First-principles data

formula & symmetry & case & functional & ⁶⁹Ga quadrupole coupling constant [MHz] & integrated spin magnetization in the atom's Voronoi volume [electrons] \\
\hline
hexagonal GaN & - & Sc_Ga-Vac_Ga, charge -1, spin 1, about Cs symmetry, nucleus: Ga with 4 N at 1.92 to 1.96 Å, 1.92 Å from the atom with the most spin, mean of 2 alike & PBEsol on HSE06 geometries & 12.5 & -0.002 \\
beta-Ga2O3 & C2/m & W on Ga's site, charge +1, spin 1, on the Ga site with 6 O at a mean 2.00 Å, about C1 symmetry, nucleus: Ga with 4 O at 1.83 to 1.85 Å, 3.38 Å from the atom with the most spin & DD-PBE0 on HSE06 geometries & 15.4 & 0.006 \\